DFT results

When CHNH(ads) → CH(ads) + NH(ads) on Ir(111) is calculated with harmonic transition-state theory on r2SCAN+rVV10//rev-vdW-DF2 (remark: the same calculation in rev-vdW-DF2 missed its lab check on barriers), the base-10 logarithm of the forward reaction rate constant in s⁻¹ at 200 °C is -1.5, the base-10 logarithm of the forward reaction rate constant in s⁻¹ at 300 °C is 1.0, the base-10 logarithm of the forward reaction rate constant in s⁻¹ at 400 °C is 2.8 and the 300 °C reverse rate constant per site at unit coverages, log10(k/s⁻¹) is -5.4.

When Ga_Sn in rutile stannic oxide (P42/mnm) (lowest-energy configuration for each charge state) is calculated with HSEsol (remark: the supercell may bias an open shell's anisotropy; not checked against measurements), the algebraically smallest eigenvalue of P_ij, the elastic dipole tensor, in the +1 charge state with E_F at the valence-band edge (positive if the crystal expands) is -11.9 eV, the elastic dipole P_mid (intermediate eigenvalue, positive for outward expansion of the crystal), charge +1, E_F = VBM is -4.3 eV and the largest principal value of the elastic dipole tensor in charge state +1 with the Fermi level at the VBM (positive for lattice expansion) is 6.9 eV.

When LiRh3 (Imm2) (setting with a shortest and b longest) is calculated with r2SCAN + Boltzmann transport with electron-phonon scattering (remark: this method missed its lab check on Hall coefficients for a constant mean free path; so anisotropic that a polycrystal's value can lie far from the mean), the ordinary R_H (B ∥ a, B → 0, 295 K) is 0.982 ×10⁻¹⁰ m³/C, the low-field ordinary Hall constant at 295 K for a field applied along the b direction (positive if hole-like) is 1.39 ×10⁻¹⁰ m³/C, the 295 K low-field ordinary Hall coefficient (B along c, electrons negative, holes positive) is 1.69 ×10⁻¹⁰ m³/C, the direction-averaged initial slope dρ_H/dB of the ordinary Hall resistivity at 295 K (negative if electron-like) is 1.35 ×10⁻¹⁰ m³/C and the 295 K Hall mobility calculated from directional means (phonon scattering only) is 12 cm² V⁻¹ s⁻¹.

We ran HSE06 on r2SCAN geometries on a Zn atom (bonded to 4 O; 3.72 Å from the defect) at interstitial H (charge -1; as H on metal; nearest metals In at 1.9 Å, In at 1.9 Å, Ga at 3.2 Å, Ga at 3.2 Å and Zn at 3.3 Å) in amorphous InGaZnO4 of low density (4.75 g/cm³) (remark: such values missed their lab check; a learned potential made the glass; usually not the lowest form at this charge; includes a lasting rearrangement of the glass) and found that its zinc-67 quadrupolar coupling C_Q is -28.0 MHz.

We ran transition-state theory on r2SCAN+rVV10 on the reaction C4H4N* + H2O → pyrrole + OH* at a full inhibitor layer of pyrrole (bound by pyrrole → C4H4N* + ½ H2; 4.0 per nm²) on clean (111) facet of Cu (10 Pa gas pressure, 1.48 nm² cell) (remark: this method missed its lab check on layers' densities and losses; includes a rearrangement of the surface; other bonds change too; the loss may only thin the layer) and found that its lg(r_net / s⁻¹) per site, competing pathways excluded, T = 150 °C is -1.5, its lg(r_net / s⁻¹) per site, competing pathways excluded, T = 250 °C is -0.1, its lg(r_net / s⁻¹) per site, competing pathways excluded, T = 350 °C is 0.8 and its lg(r_net / s⁻¹) per site, competing pathways excluded, T = 450 °C is 1.5.

We ran harmonic transition-state theory on rev-vdW-DF2 on the reaction Ru(acac)2(CO)2* → Ru(CH3C(O)CHC(CH2)O)(acac)(CO)2* + H* on Ru(0001) precovered with 15.7 Si per nm² (1.59 nm² cell, acac: acetylacetonate) (remark: this method missed its lab check on clean surfaces' barriers; the search may have missed a lower arrangement of the layer; the barrier may be too low, as DFT didn't follow the whole path) and found that its base-10 logarithm of the forward reaction rate constant in s⁻¹ at 200 °C is 6.8, its base-10 logarithm of the forward reaction rate constant in s⁻¹ at 300 °C is 7.6, its base-10 logarithm of the forward reaction rate constant in s⁻¹ at 400 °C is 8.2 and its reactive sticking coefficient at 300 °C (log10) is -4.0.

We ran r2SCAN meta-GGA on IrNb (Pmma) (crystal structure from r²SCAN, cell edges b, c, a in order of increasing length) and found that its v_F (Fermi-surface average) is 5.37 ×10⁵ m/s.

We ran HSE06 on r2SCAN geometries on a Zn atom (bonded to 4 O; 3.75 Å from the defect) at an O vacancy holding one H (charge +1; as H on metal; the missing O was bonded to 3 In and 1 Zn; nearest metals Zn at 2.0 Å, In at 2.2 Å, In at 2.2 Å, In at 2.7 Å and Zn at 3.3 Å) in amorphous In-Zn oxide (In:Zn = 1:1) (remark: such values missed their lab check; a learned potential made the glass) and found that its zinc-67 quadrupolar coupling C_Q is 21.6 MHz.

When CH2NH2 on the Si-terminated C49-TiSi2(021) surface (a < c < b) is calculated with RPBE//rev-vdW-DF2 (remark: the same calculation in rev-vdW-DF2 missed its lab check), the formation energy taking CH4(g), NH3(g) and H2(g) as reference states is 0.84 eV.

We ran r2SCAN+rVV10 on ZnO (wurtzite, P6_3mc) ((0001) epitaxial film, in-plane biaxial strain -1%) and found that its theoretical density is 5.828 g cm⁻³, its ω_eff,⊥ of the polar phonons (⊥ c) is 410 cm^-1 and its effective frequency of polar phonons polarized along c is 398 cm^-1.

We ran r2SCAN+rVV10 on an unsupported 7-cation-layer Hf0.5Zr0.5O2 (201) slab cleaved from the antipolar Pbca phase (indices in the a, b, c = 10.0, 5.2, 5.1 Å setting, Hf/Zr alternating plane by plane, adsorbate-free) (remark: not checked against measurements) and found that its γ_surf (mean of both faces) is 1.86 J m⁻², its relative energy ΔE referenced to monoclinic P21/c bulk is 639.7 meV per cation, its E_rel of the parent crystal (reference: bulk monoclinic P21/c) is 21.6 meV per cation and its absolute difference in E_vac between the top and bottom surfaces is 0.04 eV.

We ran PBE0-D3(BJ)//ωB97X-D3(BJ) on the bimolecular oxidative-addition reaction between IrCl(CO)3(g) and SiH4(g) producing IrH(SiH3)Cl(CO)3(g) (remark: the same calculation in ωB97M-V missed its lab check on transition metals' reaction enthalpies) and found that its heat of reaction ΔH at 298 K is -55.1 kJ/mol.

We ran r2SCAN+rVV10 on yttrium- and cerium-doped Pca2_1 ZrO2 with the two dopants on 6.25% and 3.12% of the cation sites respectively and 1.56% of the O sites vacant for charge compensation (fully relaxed, one Zr29Y2CeO63 SQS, lowest unconstrained polarization switching pathway found for 32 f.u.) and found that its volume per cation at the transition state is 34.51 Å3 and its calculated energy gap (at the transition state) is 2.20 eV.

We ran r2SCAN meta-GGA on interstitial hydrogen in amorphous indium gallium zinc oxide (In:Ga:Zn = 1:3:6) (E_F at CBM, ½H2 as reference state, 154-atom structure no. 2) (remark: a learned potential made the glass; the activation energy is too high, to judge by measurements) and found that its combined formation (lowest) and long-range migration energy, E_f + E_b, in the +1 charge state is 0.17 eV.

We ran ωB97M-V/C-PCM//B3LYP-D4 on Si–O scission in SiO2 by NH2OH(aq) (attacking atom: O, cluster model: Si(OH)2F-OSiH3) (associative pathway, 3 additional explicit waters, etchant concentration 1 mol/L) (remark: this method missed its lab check) and found that its product-complex free energy at 25 °C, referenced to the free reactants is 30.8 kJ/mol.

We ran r2SCAN meta-GGA on interfacial O in the Cu(111)/TaN(111) coincidence cell (rocksalt TaN terminated by Ta) (lowest-energy site, one solute atom per 0.72 nm², 13:9 surface unit cell match, twist angle 13.9°, TaN strain -2.3% and -2.3%) (remark: an idealized interface, with no sites tried inside the TaN; the partner has distorted) and found that its shortest O-Ta distance from the solute is 2.05 Å, its shortest O-Cu distance from the solute is 2.05 Å, its shortest O-N distance from the solute is 2.56 Å, its QTAIM charge of the O solute is -1.29 e and its Voronoi atomic volume of segregated O is 10.1 Å3.